[ωB97X-D3(BJ)] gaseous MoBr2(CO)3⁻, doublet, anion of: dibromotricarbonylmolybdenum: unpaired spin population on each bromine from Hirshfeld analysis = 0.08, lowest net spin Nα − Nβ on one CO ligand (Hirshfeld partitioning) = 0.07, highest Hirshfeld spin density on any one CO ligand = 0.14